DFT results

Within PBEsol on HSE06 geometries, Si on Hf's site next to a vacancy of O in HfO2 (space group Pca21) (charge +1, spin 1/2, on the O site with 4 Hf at a mean 2.18 Å, about C1 symmetry, nucleus: Hf with 6 O at 2.03 to 2.23 Å, 3.48 Å from the atom with the most spin) (remark: the electron may be partly the host's own) is found to have a Voronoi spin population of the atom of 0.198 electrons.
A Se-on-O substitution in monoclinic ZrO2 (space group P21/c, #14) (charge -1, spin 1/2, on the O site with 3 Zr at a mean 2.09 Å, about C1 symmetry, nucleus: Zr with 7 O at 2.04 to 2.34 Å and 1 Se at 3.42 Å, 4.03 Å from the atom with the most spin) was studied in DD-PBE0 on HSE06 geometries, where its Voronoi spin population of the atom equals 0.027 electrons.
Within PBEsol on HSE06 geometries, a defect pair of a Ta-on-Hf substitution and an Al-on-Zr substitution in ordered Hf0.5Zr0.5O2 (space group Pc, #7) (polar orthorhombic phase, Hf and Zr in alternate (001) planes, charge -1, spin 1/2, about C1 symmetry, nucleus: Ta with 7 O at 2.01 to 2.29 Å, part of the defect and with the most spin) is found to have a Voronoi spin population of the atom of 0.543 electrons.
Ca on Sn's site in rutile SnO2 (space group P42/mnm) (charge 0, spin 1, about C2v symmetry, nucleus: Sn with 6 O at 2.00 to 2.09 Å, 3.67 Å from the atom with the most spin, mean of 4 alike) was studied in PBEsol on HSE06 geometries, where its Voronoi spin population of the atom equals -0.001 electrons.
Within PBEsol on HSE06 geometries, a defect pair of interstitial H and a Ga-on-Ti substitution in rutile (TiO2) (charge -1, spin 1/2, about C1 symmetry, nucleus: Ti with 6 O at 1.95 to 2.04 Å, with the most spin) is found to have a Voronoi spin population of the atom of 0.374 electrons.
Within PBEsol on HSE06 geometries, S on C's site in 4H-SiC (space group P63mc) (4H polytype, charge +1, spin 1/2, on the hexagonal site of C, about Cs symmetry, nucleus: Si with 4 C at 1.88 to 1.90 Å, 2.72 Å from the atom with the most spin) is found to have a Voronoi spin population of the atom of 0.049 electrons.
Within r²SCAN on HSE06 geometries, a defect pair of interstitial H and a C-on-N substitution in hexagonal BN (at the measured lattice, charge -1, spin 1/2, about C3v symmetry, nucleus: C with 1 H at 1.29 Å and 3 B at 1.51 Å, part of the defect, 1.29 Å from the atom with the most spin) (remark: this charge is never the stable one) is found to have a Voronoi spin population of the atom of 0.074 electrons.
A defect pair of a F-on-O substitution and an Al-on-Si substitution in hafnon (HfSiO4) (charge -1, spin 1/2, about Cs symmetry, nucleus: Hf with 7 O at 2.14 to 2.32 Å and 1 F at 2.23 Å, with the most spin) was studied in PBEsol on HSE06 geometries (remark: this charge is never the stable one), where its Voronoi spin population of the atom equals 0.448 electrons.